Simulation summary

Formula; Space group; Theory; Result; lab value
NiAl12; I4/mmm; DFT-r2SCAN; "mass density 3.20 g/cm³; E_coh per atom 3.77 eV/atom; total density of states (TDOS) at EF 0.351 per eV per atom"; -
Ni7CuSb2; C2/m; DFT-r2SCAN; "mass density 9.73 g/cm³; E_coh per atom 4.19 eV/atom; total density of states (TDOS) at EF 0.674 per eV per atom"; -
MoB; I4_1/amd; DFT-r2SCAN; "mass density 8.61 g/cm³; E_hull (compound itself excluded from the hull) -106 meV per atom; E_coh per atom 6.42 eV/atom; total density of states (TDOS) at EF 0.32 per eV per atom"; density 8.65 g/cm³ (α)
Zn4Si2O7(OH)2·H2O; Imm2; DFT-r2SCAN; "mass density 3.48 g/cm³; E_hull (compound itself excluded from the hull) 14 meV per atom; E_coh per atom 4.53 eV/atom"; density 3.482 g/cm³ (hemimorphite, 298 K, X-ray diffraction)